trigonal NiCuAl$_4$ (space group #156), -3% (10$\bar{1}$0) biaxial strain / r2SCAN (remark: doubtful) / E$_{strain}$ 18.79 meV atom⁻¹